Calculated properties

LC-ωPBE-D3(BJ)/SMD//B3LYP-D4 with no outer waters and a literature proton hydration energy predicts that the dissociation of aqueous [La(H₃SiO₄)(H₂O)₇]²⁺ into [La(H₃SiO₄)(OH)(H₂O)₆]⁺ and H⁺ (ligand, in any protonation state: silicate) (remark: the same calculation in ωB97M-V/SMD missed its lab check; the method's mean absolute error on like measurements is 4.1 log units) has a dissociation constant (pKa, 25 °C) of 12.4.
RPBE on r²SCAN+rVV10 geometries gives a shorted FeCAP made of (001)-oriented Pca21 Hf₀.₅Zr₀.₅O₂ and (111)-oriented, titanium-terminated TiN electrodes (abrupt-interface monodomain model, ordered alloy 8 cation planes thick, TiN (rock salt) epitaxially strained to the film, P vs. cubic fluorite, added O coverage of 1/6 per outermost cation at the upper interface, P toward the upper interface) (remark: the same calculation in HSE06 missed its lab check; sensitive to spin) an electron barrier height for polarization directed away from the interface of 0.84 eV and an electron injection barrier at the electrode to which the polarization points of 0.65 eV.
PBEsol ΔSCF on r²SCAN+rVV10 geometries predicts that a surface Ga atom (bonded to 4 O, and to O of the adsorbate; 1.1 Å below the adsorbate-free surface's top heavy atom) beside the adsorbed product of the step O-MoF5* + H2O → O-MoF4(OH)* + HF (earlier: MoF6 binds at O-H and loses F as HF) on amorphous InGaZnO₄ bearing 6.9 OH groups per square nanometer (adsorbate coverage of 0.86 per nm²) (remark: its lab check passed, but had no case like this; one small patch, and a learned potential made the glass; the surface is metastable, as it has a lower form; the product may have lower forms) has an EB(Ga 2p3/2) − EB(substrate Ga 2p3/2) of 0.51 eV.
PBEsol ΔSCF on r²SCAN+rVV10 geometries predicts that a C atom (bonded to O and Ru, and to 3 Co of the surface; one of 2 alike) of intact adsorbed tricarbonyl(1,3-cyclohexadiene)ruthenium on clean Co(0001) surface (adsorbate coverage of 1.19 per nm²) (remark: not checked against measurements) has a core-level C 1s binding-energy shift (relative to C bonded to O and Ru in gaseous Ru(chd)(CO)3, after adding the adsorbate-free surface's work function) of -2.47 eV.
r²SCAN on HSE06 geometries gives a Pb_Zr center in monoclinic ZrO₂ (charge +1, spin 1/2, about C1 symmetry, nucleus: Zr with 7 O at 2.08 to 2.23 Å, 2.08 Å from the atom with the most spin) (remark: the isotropic part lacks core polarization; in a test radical the isotropic part was over 25% off the all-electron value) an axial hyperfine parameter b of ⁹¹Zr (defined by A∥ = a + 2b) of -0.59 MHz.
ωB97X-D3(BJ) gives the bimolecular gas-phase exchange Sn(CH₃)₄ + AlCl₃ → Sn(CH₃)₃Cl + Al(CH₃)Cl₂ a reaction entropy ΔSr (298 K, 1 bar) of 27.1 J/(mol K) and a ΣZPE(products) − ΣZPE(reactants) of -0.9 kJ mol⁻¹.
HSE06-D3//r²SCAN+rVV10 gives OH adsorbed on hydroxylated tetragonal SrTiO3(001), SrO-ended, with 3.3 OH that bridge two Sr and 3.3 lattice OH per nm² (coverage 0.83 per nm², intact) (remark: not checked against measurements; the real surface's reconstruction is left out; the surface is metastable, as it has a lower form) an adsorption energy (negative if bound) of -1.25 eV.
r²SCAN with semicore states gives an O atom (bonded to 1 In, 1 Ga and 1 Zn at 1.82 to 2.19 Å) in amorphous multicomponent oxide with In, Ga and Zn cations in a mole ratio of 2:1:3 (defect-free, melt-quenched sample 4) (remark: such values missed their lab check; a learned potential made the glass; the sign means little, as η is near 1) a ¹⁷O quadrupole coupling constant (C_Q) of -5.20 MHz.
HSE06 at r²SCAN's lattice gives the Hᵢ–Hᵢ pair in 3C-SiC (F4̄3m) (3C polytype, charge 0, Cs symmetry, local vibrational mode: the highest of 5, mainly a stretch of C-H) (remark: rough, as the stretch pulls hard on its neighbours) a harmonic frequency ω of 3286 cm^-1.
LAK with a full core hole on r²SCAN geometries predicts that an O atom (neighbours Ga at 1.88 Å (which has 4 O), Ga at 1.93 Å (4 O), In at 2.12 Å (6 O); 2.1 Å from the defect) at an O vacancy (charge +2; the missing O was bonded to 3 In and 1 Ga; nearest metals Ga at 2.3 Å, In at 2.3 Å, In at 2.4 Å, In at 2.7 Å and Ga at 2.9 Å) in In-Ga-O in the amorphous phase (In:Ga at. ratio 1:2) (broadening = 1 eV, energy calibrated to expt. ZnO peak) (remark: such values missed their lab check; a learned potential made the glass) has a leading-edge position of the O K-edge XAS at σ_abs = 0.25 Mb of 532.49 eV, a normalized first moment of the O K-edge XAS spectrum over 528–548 eV of 538.55 eV, an O K-edge NEXAFS peak position (1st of 2) of 534.2 eV and an O K-edge XAS peak position (peak 2 of 2) of 538.0 eV.
optB88-vdW//rev-vdW-DF2 gives MoH2Cp2 adsorbed on Mo(110) precovered with 4.6 H per nm² (1.75 nm² cell) (remark: the same calculation in rev-vdW-DF2 missed its lab check on clean surfaces; an adsorbate's ring lies on the surface, and has nearly left its metal; an adsorbed state may be short-lived; it may split as it lands) an E_ads − E_ads(clean surface), positive if weaker of 0.16 eV.
r²SCAN with semicore states predicts that an In atom (bonded to 5 O at 2.07 to 2.20 Å) in In-Zn-O in the amorphous phase (In:Zn at. ratio 1:2) (defect-free, melt-quenched sample 4) (remark: such values missed their lab check, which had only other elements; a learned potential made the glass) has a ¹¹⁵In nuclear quadrupole coupling constant (C_Q) of -244 MHz.
PBEsol on HSE06 geometries gives the C_Al–Ga_Al pair in sapphire (Al₂O₃) (charge +2, spin 1/2, about C1 symmetry, nucleus: Al with 6 O at 1.83 to 1.97 Å, 1.86 Å from the atom with the most spin) an aluminum-27 nuclear quadrupole coupling eQV_zz/h of -2.79 MHz and a net unpaired spin inside the atomic Voronoi polyhedron of -0.004 electrons.
hybrid DFT (HSE06) predicts that the Be_C–V_C pair in diamond (C) (N↑ − N↓ equivalent to 0 μB at q = 0 and 1 μB at q = -1) has a (−1/0) level relative to the valence band maximum of 1.97 eV and a (−1/0) level's depth below the conduction band minimum of 3.32 eV.
harmonic transition-state theory on rev-vdW-DF2 predicts that CH₃CH₂OH* → CH₃CH₂O* + H* on Rh(111) with 2.5 nm⁻² of preadsorbed N,N'-dimethylacetamidinate (1.57 nm² cell, Me-amd: N,N'-dimethylacetamidinate) (remark: this method missed its lab check on clean surfaces' barriers) has a 200 °C forward rate constant, log10(k/s⁻¹) of 6.3, a 300 °C forward rate constant, log10(k/s⁻¹) of 7.3, a 400 °C forward rate constant, log10(k/s⁻¹) of 8.0 and a log10(k_rev/s⁻¹) at 300 °C, per site at unit coverages of 6.5.
DD-RSH-CAM predicts that Ba on In's site in wurtzite InN (P63mc) (remark: a further charge may be stable; this method missed its lab check) has an only stable charge state q of 0.00 e.